Computed values

crystal  functional  remark  ΔG_ads (harmonic approximation, 200 °C, 10 Pa) [eV]  ΔG_ads (harmonic approximation, 300 °C, 10 Pa) [eV]  ΔG_ads (harmonic approximation, 400 °C, 10 Pa) [eV]
adsorbed Si2H6 on silicon-terminated MoSi2(10-11) (hexagonal polymorph)  rev-vdW-DF2  this method missed its lab check on binding energies  0.67  0.88  1.09
SiCl3CH3 on Mo(110)  r2SCAN+rVV10//rev-vdW-DF2  the same calculation in rev-vdW-DF2 missed its lab check on binding energies  0.41  0.65  0.89
Al(CH3)3 adsorbed on Ru(10-15)  RPBE//rev-vdW-DF2  the same calculation in rev-vdW-DF2 missed its lab check on binding energies; some starts fell apart, so it may be short-lived  -0.21  0.06  0.32